Ga7P3AsSb3 (Imm2) by PET-OMAD-S (machine-learned potential) → formation energy 0.0 eV per atom